silicon substituted for carbon near the interface of SiO2 with the (1-100) face of 4H-SiC, 4H-SiC side of interface 1, depth 5.6 Å, site with 4 Si neighbors by TASK (remark: one site in one model; the same calculation in HSE06 missed its lab check) -> trap energy ET − EV for the +1/0 transition, with EV of 4H-SiC 0.14 eV